## Cd$_2$BaO$_3$ [Pmmn]
r2SCAN meta-GGA results
effective mass of electrons: 0.29 m₀

## Zn$_5$Ag$_2$ [R$\bar{3}$m]
r2SCAN meta-GGA results
hyperbolic bandwidth: 0.00 eV
mean imaginary dielectric constant ε₂ due to interband transitions at wavelengths of 800 to 2500 nm: 28

## C$_{12}$H$_{12}$O$_6$P$_2$Pb [C2/c]
r2SCAN+rVV10 shifted to the HSE06 gap results
refractive index n for 589 nm light polarised at 12° to the c axis: 1.73
refractive index at 589 nm for light polarized along b: 1.80
refractive index at 589 nm in a direction 23° from the a axis: 1.92

## BiLi$_6$CsO$_6$ [R$\bar{3}$m]
r2SCAN meta-GGA results
V$_{zz}$(Cs): -5.41 ×10²¹ V/m²
EFG asymmetry (Cs): 0.00
magnitude of e²qQ/h at the Cs site: 0.449 MHz
highest Cs NQR frequency: 0.096 MHz
V$_{zz}$(Li): 0.19 ×10²¹ V/m²
EFG asymmetry (Li): 0.28